{"formula": "interstitial Ni atom in Si-rich hydrogenated amorphous silicon nitride (a-SiN:H) containing 13 at.% H", "case": "q = +1, EF = Eg/2 above the VBM, average of the lowest-energy sites of all cells", "xc": "HSE06 on r²SCAN geometries", "remark": "not checked against measurements; the glass is a bond-switching model; the glass settled further in some cells", "E_sol vs. isolated Ni atom [eV]": -2.20}
{"formula": "RuSi", "sg": "Pm-3m", "case": "argon interstitial defect, Ar replaces Si and the displaced Si goes off-lattice (lowest-energy site), 8 Ru/7 Si neighbours, vs. Ar gas", "xc": "r²SCAN", "remark": "not checked against measurements; the small cell strains the interstitial, raising its energy", "dissolution energy neglecting zero-point vibrations [eV]": 13.48, "ZPE-corrected solution energy [eV]": 13.54}
{"formula": "H-free amorphous silicon oxycarbide (9% C) with one extra Ag atom", "case": "q = 0, average of the lowest-energy sites of the cells", "xc": "HSE06 on r²SCAN geometries", "remark": "not checked against measurements; the glass is a bond-switching model", "E_sol vs. isolated Ag atom [eV]": 0.13}
{"formula": "Ni2Al3", "sg": "P-3m1", "case": "interstitial C, most stable site, C taken from diamond", "xc": "r²SCAN+rVV10 on rescaled r²SCAN geometries", "remark": "not checked against measurements", "dissolution energy neglecting zero-point vibrations [eV]": 2.92}
{"formula": "TiAlN2", "sg": "I4_1/amd", "case": "bound Ar–vacancy pair, with the vacancy on the Al site,, Ar next to 6 N and 3 Ti and 5 Al, one Ti atom moved from its own site to a site of Al, including the vacancy's formation, Ar taken from Ar gas, removed Al referred to the pure element", "xc": "RPBE on rescaled r²SCAN geometries", "remark": "not checked against measurements", "dissolution energy neglecting zero-point vibrations [eV]": 9.58, "impurity solution energy after r2SCAN zero-point correction [eV]": 9.64}
{"formula": "W2C", "sg": "P-31m", "case": "rhodium interstitial defect", "xc": "optB86b-vdW on r²SCAN geometries", "remark": "not checked against measurements", "E_sol(Rh) vs. bulk Rh [eV]": 3.83}
{"formula": "TaSi2", "sg": "P6_222", "case": "bismuth at the tantalum position, element-rich limits at μi = μi(pure element) or where a vacancy formation energy reaches zero, other compounds neglected", "xc": "r²SCAN", "remark": "not checked against measurements", "heat of solution of bulk bismuth at the Ta-rich limit [eV]": 7.23, "heat of solution of bulk bismuth at the Si-rich limit [eV]": 5.85}
{"formula": "RhSi", "sg": "Pnma", "case": "germanium at the rhodium position", "xc": "r²SCAN", "remark": "not checked against measurements", "Ge impurity formation energy, referenced to bulk Ge and bulk Rh [eV]": 3.33}
{"formula": "amorphous La2Si2O7", "case": "one H2O molecule, at one cell's lowest site, centred 2.52 Å from the nearest atom of the undisturbed glass, closest contact H to O 1.66 Å", "xc": "PBE0-D3(BJ) on r²SCAN+rVV10 geometries", "remark": "not checked against measurements; a learned potential made the glass; for the intact gas, which may also react with the glass", "E(host + dissolved gas) − E(host) − E(free gas) [eV]": -1.07}
{"formula": "Ta2AlC", "sg": "P63/mmc", "case": "interstitial Si", "xc": "PBEsol on r²SCAN geometries", "remark": "not checked against measurements", "E_sol(Si) vs. bulk Si [eV]": 1.68}
{"formula": "Mo atom inserted into amorphous As2Se3", "case": "q = +4, EF = Eg/2 above the VBM, average of the lowest-energy sites of all cells", "xc": "PBEsol on r²SCAN geometries", "remark": "not checked against measurements; a learned potential made the glass; the guest binds to a flaw of the glass in some cells", "E_sol vs. bulk Mo [eV]": 1.90, "E_sol vs. isolated Mo atom [eV]": -5.22}
{"formula": "Ni3Si", "sg": "Pm-3m", "case": "ruthenium at the nickel position", "xc": "r²SCAN", "remark": "not checked against measurements", "Ru impurity formation energy, referenced to bulk Ru and bulk Ni [eV]": 0.83}
{"formula": "NbN", "sg": "P-6m2", "case": "rhodium at the nitrogen position, element-rich limits at μi = μi(pure element) or where a vacancy formation energy reaches zero, other compounds neglected", "xc": "PBEsol on r²SCAN geometries", "remark": "not checked against measurements", "heat of solution of bulk rhodium at the Nb-rich limit [eV]": 6.28, "heat of solution of bulk rhodium at the N-rich limit [eV]": 8.94}
{"formula": "Ti", "sg": "P63/mmc", "case": "P trapped at a vacancy, P next to 12 Ti, including the vacancy's formation, P taken from P2 gas", "xc": "r²SCAN", "remark": "not checked against measurements", "dissolution energy neglecting zero-point vibrations [eV]": -2.77, "ZPE-corrected solution energy [eV]": -2.75}
{"formula": "TiSi", "sg": "Pnma", "case": "platinum at the silicon position", "xc": "r²SCAN", "remark": "not checked against measurements", "Pt impurity formation energy, referenced to bulk Pt and bulk Si [eV]": 0.38}
{"formula": "HfB2", "sg": "P6/mmm", "case": "nickel interstitial defect", "xc": "optB86b-vdW on r²SCAN geometries", "remark": "not checked against measurements; may not be converged with the cell's size; it pushes an atom of B off its site", "E_sol(Ni) vs. bulk Ni [eV]": 6.06}
{"formula": "an extra Zn atom in amorphous SiOCN with 11% H", "case": "charge 0, mean over cells' lowest sites", "xc": "r²SCAN+rVV10 on r²SCAN geometries", "remark": "not checked against measurements; the glass is a bond-switching model", "E_sol vs. bulk Zn [eV]": 0.43, "E_sol vs. isolated Zn atom [eV]": -1.26}
{"formula": "IrAl", "sg": "Pm-3m", "case": "zinc at the aluminum position", "xc": "r²SCAN", "remark": "not checked against measurements; the ideal crystal is unstable in this method", "Zn impurity formation energy, referenced to bulk Zn and bulk Al [eV]": 0.88}
{"formula": "HfC", "sg": "Fm-3m", "case": "tantalum at the hafnium position, element-rich limits at μi = μi(pure element) or where a vacancy formation energy reaches zero, other compounds neglected", "xc": "optB86b-vdW on r²SCAN geometries", "remark": "not checked against measurements", "heat of solution of bulk tantalum at the Hf-rich limit [eV]": -0.35, "heat of solution of bulk tantalum at the C-rich limit [eV]": -1.77}
{"formula": "NiSi2", "sg": "Fm-3m", "case": "platinum at the silicon position", "xc": "RPBE on r²SCAN geometries", "remark": "not checked against measurements; may not be converged with the cell's size", "Pt impurity formation energy, referenced to bulk Pt and bulk Si [eV]": -0.88}
{"formula": "NbAl3", "sg": "I4/mmm", "case": "cobalt at the aluminum position, most stable of the symmetry-inequivalent sites, chemical-potential limits from the pure elements or the onset of spontaneous vacancies, other compounds neglected", "xc": "RPBE on r²SCAN geometries", "remark": "not checked against measurements", "heat of solution of bulk cobalt at the Nb-rich limit [eV]": 0.46, "heat of solution of bulk cobalt at the Al-rich limit [eV]": 1.02}
{"formula": "PtAl2", "sg": "Fm-3m", "case": "potassium at the aluminum position, element-rich limits at μi = μi(pure element) or where a vacancy formation energy reaches zero, other compounds neglected", "xc": "PBEsol on r²SCAN geometries", "remark": "not checked against measurements", "heat of solution of bulk potassium at the Pt-rich limit [eV]": 2.43, "heat of solution of bulk potassium at the Al-rich limit [eV]": 3.73}
{"formula": "TaN", "sg": "P-62m", "case": "iodine interstitial defect, ground-state site, I source: HI, by-product: H2", "xc": "RPBE on rescaled r²SCAN geometries", "remark": "not checked against measurements; the small cell strains the interstitial, raising its energy", "dissolution energy neglecting zero-point vibrations [eV]": 12.35, "impurity solution energy after r2SCAN zero-point correction [eV]": 12.39}
{"formula": "Mo3Si", "sg": "Pm-3n", "case": "bound P–vacancy pair, with the vacancy on the Si site,, P neighboring 12 Mo, incl. Si vacancy formation, μ_P from PH3 with H2 as product, μ_Si from pure Si", "xc": "PBEsol on rescaled r²SCAN geometries", "remark": "not checked against measurements", "dissolution energy neglecting zero-point vibrations [eV]": 0.44, "impurity solution energy after r2SCAN zero-point correction [eV]": 0.25}
{"formula": "Ir atom inserted into amorphous Na2Si2O5", "case": "q = +1, EF = Eg/2 above the VBM, average of the lowest-energy sites of all cells", "xc": "PBEsol on r²SCAN geometries", "remark": "not checked against measurements; a learned potential made the glass", "E_sol vs. bulk Ir [eV]": 3.79, "E_sol vs. isolated Ir atom [eV]": -4.59}
{"formula": "vitreous GeS2", "case": "one Cl2 molecule, deepest energy well in a single cell, centered 3.15 Å from the closest atom of the undisturbed matrix, with a closest contact of 3.07 Å between Cl and S", "xc": "rev-vdW-DF2 on r²SCAN+rVV10 geometries", "remark": "not checked against measurements; a learned potential made the glass; for the intact gas, which may also react with the glass", "E(host + dissolved gas) − E(host) − E(free gas) [eV]": -0.58}
{"formula": "vitreous Al2SiO5", "case": "one Kr atom, deepest energy well in a single cell, centered 2.55 Å from the closest atom of the undisturbed matrix, with a closest contact of 2.76 Å between Kr and O", "xc": "r²SCAN on r²SCAN+rVV10 geometries", "remark": "not checked against measurements; a learned potential made the glass; bonds of the glass change; counted from a lower form of the glass", "E(host + dissolved gas) − E(host) − E(free gas) [eV]": 1.57}
{"formula": "Ti2CN", "sg": "I4_1/amd", "case": "beryllium at the nitrogen position, chemically ordered alloy", "xc": "optB86b-vdW on r²SCAN geometries", "remark": "not checked against measurements", "dissolution energy of Be with bulk Be and N2 as reference states [eV]": 5.13}
{"formula": "added iridium atom in amorphous SiO2 of low density", "case": "q = +1, EF = Eg/2 above the VBM, average of the lowest-energy sites of all cells", "xc": "DD-PBE0 on r²SCAN geometries", "remark": "not checked against measurements; the glass is a bond-switching model", "E_sol vs. isolated Ir atom [eV]": -1.13}
{"formula": "vitreous SnO2", "case": "one Ne atom, deepest energy well in a single cell, centered 2.38 Å from the closest atom of the undisturbed matrix, with a closest contact of 2.49 Å between Ne and O", "xc": "r²SCAN+rVV10", "remark": "not checked against measurements; a learned potential made the glass", "E(host + dissolved gas) − E(host) − E(free gas) [eV]": 0.15, "zero-point energy correction to the solution energy [eV]": 0.03}
{"formula": "Ta", "sg": "Im-3m", "case": "interstitial Cr", "xc": "r²SCAN", "remark": "not checked against measurements", "E_sol(Cr) vs. bulk Cr [eV]": 3.75}
{"formula": "Ni2Si", "sg": "Pnma", "case": "tantalum at the silicon position", "xc": "optB86b-vdW on r²SCAN geometries", "remark": "not checked against measurements", "Ta impurity formation energy, referenced to bulk Ta and bulk Si [eV]": 1.56}